Calculated properties

Within DFT (PBEsol), MoZr2TiSi8 (No. 38) is found to have a density of states within about 0.4 eV of the Fermi level of 0.452 states/eV per atom.
YSc6AlN8 (No. 12) was studied in DFT (PBE), where its lattice constant a equals 10.12 Å, its lattice constant b equals 4.566 Å, its lattice constant c equals 8.979 Å, its density equals 4.443 g/cm³, its mean distance to the nearest neighbour equals 2.187 Å and its β of the conventional cell equals 116.3 °.
A sheet of SnO (+1.5% biaxial strain in its plane) was studied in DFT (PBE), where its ionization potential equals 5.26 eV.
4H-Ag (P63/mmc) (+0.75% uniaxial strain along [1-100]) was studied in DFT (PBEsol) (remark: without LO-TO splitting), where its top optical phonon equals 180 cm⁻¹.